Computed values

When an ordered monolayer of the alkyne C14H26 (R-C≡CH → RCC* + ½ H2, R = dodecyl) on bare (110)-oriented tungsten surface is calculated with rev-vdW-DF2 (remark: this kind of calculation missed its lab check), the energetically most favorable coverage on a per-molecule basis (out of 3.54, 4.04 and 4.72) is 3.54 molecules/nm².
When an ordered monolayer of the thiol C11H24S (R-SH → RS* + ½ H2, R = undecyl) on bare Cu(111) is calculated with rev-vdW-DF2 (remark: this kind of calculation missed its lab check; without the metal adatoms that real thiolates bind), the energetically most favorable coverage on a per-molecule basis (out of 3.64, 4.55 and 5.21) is 3.64 molecules/nm².